Simulation summary

formula; symmetry; case; functional; remark; result
cubic PtGaSi; F-43m, no. 216; neutral vacant gallium site (Vac_{Ga}), 48-site supercell; DFT-PBEsol; doubtful; average DOS within approximately ±0.4 eV of the Fermi level 0.406 states/eV per atom
tetragonal La2ZnO2; I4/mmm, no. 139; neutral vacant oxygen site (Vac_{O}), 25-site supercell; SOGGA11; -; average DOS within approximately ±0.4 eV of the Fermi level 0.633 states/eV per atom
triclinic MgAu8Al2; P-1, no. 2; -; r2SCAN+SOC; -; average DOS within approximately ±0.4 eV of the Fermi level 0.229 states/eV per atom
monoclinic Co3Ag2Cu3; Cm, no. 8; neutral vacant copper site (Vac_{Cu}) (next to 2 Ag, 6 Co and 4 Cu), 24-site supercell; DFT (LDA); -; "average DOS within approximately ±0.4 eV of the Fermi level 1.121 states/eV per atom; electron spin polarization in an energy window around E_F -67.00 %; cell spin magnetic moment 14.17 Bohr magnetons; maximum site-projected spin moment 1.558 Bohr magnetons"